DFT results

formula; case; method; remark; computed E_LUMO − E_HOMO at Γ for the TS cell [eV]; computed band gap E_g of the simulation cell (Γ point, product) [eV]
Zn2SiO4 with an amorphous structure; reaction Si-O + NH3 → Si-NH2 + H-O of one molecule with one Si-O bond, for cleavage of one typical Si–O bond of length 1.63 Å, Si center bound to 4 O, departing O bound to 1 Si and 2 Zn, angles at O of 124° and 129° to the bond; PBE0-D3(BJ) on r2SCAN+rVV10 geometries; "a learned potential made the glass; the attacked bond doesn't fully break"; 4.17; 4.50